DFT results

PET-OMAD-S (machine-learned potential) gives Pb substituting for Ge in Cu2GeTe3 [Cm] (1 in 5) a substitution energy of 0.14 eV.